DFT results

* 3-atom Ir nanocluster on the Si(100)-(2×1) surface whose dimer atoms are each terminated by one H, lowest-energy isomer located, incl. any surface reaction: rev-vdW-DF2 (remark: the same calculation in r2SCAN+rVV10 missed its lab check; may include a change of the surface itself; it reacts with the surface, and a lower structure may well be missing) Eb/n relative to isolated adatoms (positive = attractive) 0.75 eV, formation energy per atom with respect to bulk metal 1.09 eV, average binding energy per atom of the supported cluster, free-atom reference (positive = bound) 6.62 eV
* α-alumina (space group R-3c), V_Al–V_O pair, lowest-energy configuration for each charge state: DD-r²SCAN (remark: the supercell may bias an open shell's anisotropy; not checked against measurements) algebraically smallest eigenvalue of Pij, the elastic dipole tensor, in the +1 charge state with EF at the valence-band edge (positive if the crystal expands) 2.3 eV, middle principal elastic dipole moment at charge +1, Fermi level at VBM (sign convention: positive expands the crystal) 7.1 eV, highest principal component of the elastic dipole tensor, P_max (charge state +1, Fermi level at the valence band maximum, positive for expansion of the host) 13.5 eV
* N-Ga3 dangling bond near the polar GaN/Si3N4 interfaces, 0.9 Å into the GaN from interface 2, the N face, (000-1), of GaN against Si3N4, total charge 0, reaction: N• + H2 → N-H + H: HSE06 (remark: one path at one site in one model; the released atom ends up bonded, not free; not checked against measurements) activation energy for the reverse reaction, Ea,r 1.19 eV
* HBr* on Si-terminated TiSi(210) (cell axes b < c < a): r²SCAN+rVV10//rev-vdW-DF2 (remark: the same calculation in rev-vdW-DF2 missed its lab check on binding energies) adsorption free energy in the harmonic approximation at 200 °C and 10 Pa 0.49 eV, adsorption free energy in the harmonic approximation at 300 °C and 10 Pa 0.70 eV, adsorption free energy in the harmonic approximation at 400 °C and 10 Pa 0.91 eV
* ZrSiO4 (space group I41/amd), vacancy of Zr next to interstitial H, in its lowest form at each charge: DD-r²SCAN (remark: not checked against measurements) algebraically smallest eigenvalue of Pij, the elastic dipole tensor, in the -3 charge state with EF at the valence-band edge (positive if the crystal expands) 9.4 eV, middle principal elastic dipole moment at charge -3, Fermi level at VBM (sign convention: positive expands the crystal) 11.4 eV, highest principal component of the elastic dipole tensor, P_max (charge state -3, Fermi level at the valence band maximum, positive for expansion of the host) 21.8 eV
* the gas-phase ion-pair formation e⁻ + SnMe(OH)3 → Sn(OH)3⁻ + CH3⁺ + e⁻: r²SCAN-D4//ωB97X-D3(BJ) (remark: not checked against measurements) thermochemical onset at 0 K 9.91 eV
* amorphous Si3N4 with 4.3 NH2 and 4.3 NH per nm², reaction Ru(tmm)(CO)3 → Ru(tmm)(CO)2* + CO (Ru(tmm)(CO)3 = tricarbonyl(trimethylenemethane)ruthenium) at a full inhibitor layer of benzoic acid (bound by PhCOOH + NH2* → C7H5O2* + NH3; 4.3 per nm²), less one molecule per cell,, 1.16 nm² cell, gas at 10 Pa: transition-state theory on optB88-vdW//r²SCAN+rVV10 (remark: not checked against measurements; a higher saddle may lie on the way; from a constrained structure, not a true saddle; its edge-sharing tetrahedra may be unusually reactive; one patch of a glass that a learned potential made; the slab has a lower form; with estimated vibrations) log10 of net reaction events per site per second at 150 °C, disregarding competing reactions -28.5, log10 of net reaction events per site per second at 250 °C, disregarding competing reactions -23.1, log10 of net reaction events per site per second at 350 °C, disregarding competing reactions -19.4
* P substituting for Ti at the (131) twin boundary in C54 TiSi2, one solute atom per 0.73 nm², with a the shortest axis and c the longest: r2SCAN (remark: not checked against measurements) change in Griffith work of interfacial separation per solute atom (Rice-Wang, negative if embrittling), solute at the energetically preferred site on either fracture surface -2.14 eV, change in work of separation per unit area (solute at its most stable site on either fracture surface) -0.47 J m⁻², energy to transfer the solute from a substitutional site in bulk TiSi2 to its most stable site on either fracture surface -3.29 eV